{"formula": "Ba3TiS5", "sg": "I4/mcm", "case": "substitutional K on the Ba site (KBa), Wyckoff site 8h, x = 0.16, y = 0.66, z = 0", "xc": "r2SCAN+rVV10 with HSE06 band edges", "ZPL energy for electron capture by the 0 charge state [eV]": 1.86, "relaxation energy for electron capture in charge state 0 [eV]": 0.30, "mean energy of the phonons coupled to electron capture by a center of charge 0 [meV]": 23, "Huang–Rhys factor (lower bound) for electron capture in the 0 charge state": 12.9, "classical barrier height E_b for radiationless electron capture at defect charge 0 [eV]": 2.01, "emission peak energy for radiative electron capture in charge state 0 [eV]": 1.56}